First-principles data

| Formula | Space group | System | Functional | Theoretical bandgap [eV] | experimental value |
|---|---|---|---|---|---|
| 1T-NbSe2 | P-3m1 | +2.4% uniaxial strain along [1-100] | r2SCAN+rVV10+SOC | 0.00 | unstrained NbSe2 (P63/mmc): band gap = 0 eV (a metal, no gap) |
| GaInPSb | P3m1, no. 156 | - | r2SCAN meta-GGA | 0.00 | - |